Crystal & Method & Remark & log10 of the reverse reaction rate per site in s⁻¹ at unit coverages and 300 °C \\
\hline
splitting of chemisorbed NbBr4 into adsorbed NbBr3 and a bromine adatom on Si-terminated NbSi2(10-12) & harmonic transition-state theory on rev-vdW-DF2 & this method missed its lab check on barriers; the surface itself rearranges & 6.1 \\